First-principles data

* Al₂GaB₃N₃P₃ (space group #189): PBEsol+D3(BJ) energy of mixing from AlBNP and GaBNP in the P-6m2 structure -4.499 meV/atom